Computed values

r2SCAN gives AlNbO4(010) [Pbcn] (film thickness 16.9 Å) a surface energy of 1.26 J/m².
PBEsol+D3(BJ) gives an atomically thin sheet of Janus SSeSn (3-layer slab) (remark: doubtful) an ionization potential of 5.61 eV.
PBEsol gives a neutral W vacancy in hexagonal WSi2 [P6222] (27-atom cell) a mean outward shift of the defect site's first shell of neighbours of -0.060 Å and a largest shift of a host atom of 0.124 Å.
PBE predicts that Sn2GeSi [Pmm2] has a formation energy of 0.12 eV per atom.
PBEsol gives CoCrFeO6Sc [R3] a formation energy of -1.91 eV per atom.
PET-OMat-S (machine-learned potential) gives orthorhombic PtSi(100) [Pnma] (film thickness 8.4 Å) a surface energy of 1.33 J/m².
PW91 predicts that ordered Ge0.375Sn0.5Si0.125 [Cm] (remark: doubtful: it includes the strain energy of another functional's geometry) has an energy of mixing from Ge3Si5 and Ge3Sn5 in the Cm structure of 33.53 meV/atom.
HSE06 gives the point defect Sn_Al in a sheet of AlS (1-in-18 replacement) a theoretical widest gap near the Fermi level of 2.360 eV and a largest spin moment on one atom of 0.186 μB.
r2SCAN gives the (100) surface of ZrTiO4 [Pmn21] (3.9 Å film) an ionization potential of 7.90 eV.
PBEsol gives Sn substituting for Ti (next to 3 C and 3 N) in Ti3CN2 [P-3m1] (1 in 12) a substitution energy of 6.52 eV.
PBEsol gives CoCu(11-20) [P-6m2] (film thickness 7.4 Å) a net magnetic moment of 0.82 μB per atom.
PBEsol predicts that HfO2 [Pbca] has a theoretical band gap of 3.86 eV. When HfO2 (phase not stated) is measured, the band gap is 5.6 eV (approximate, gate dielectric).
PBE gives Zn substituting for Fe in Fe2Co3 [I4/mmm] (10% Zn) a lattice constant a of 2.834 Å, a lattice constant c of 14.19 Å, a mean distance from the doped site to its 8 nearest neighbours of 2.495 Å and a change in volume per atom of 0.254 %.
RPBE predicts that the point defect Cd_Tl in Cr2F6KTl [Fm-3m] (1-in-4 replacement) has a net spin moment of the cell of 31 μB and a largest spin moment on one atom of 3.673 μB.
SevenNet-l3i5+D3(BJ) (machine-learned potential) predicts that HfZrO4 [P21/m] has a volume of 11.3 Å³ per atom.
HSE06@PBE gives AlAs3GaIn(11-20) [P3m1] (film thickness 8.2 Å) a theoretical smallest direct gap of 1.921 eV.